Calculated properties

formula	space group	measured	theory	bulk modulus [GPa]
Mo3WO12	Im-3m	-	CHGNet 0.3.0 (machine-learned potential)	192
Mn3Zn2Al	P4/mmm	-	PBE	114
orthorhombic ZrTi4N5	Immm, #71	-	MACE-MPA-0 (machine-learned potential)	246
cubic BaSnO3	Pm-3m	bulk modulus 145.87 GPa (cubic, ceramic, 298 K, about 95% dense, derived from measured E and G)	r²SCAN+D3(BJ)	168